r2SCAN meta-GGA gives Ba4HfO6 (space group R-3c) a formation enthalpy of -3.12 eV/atom.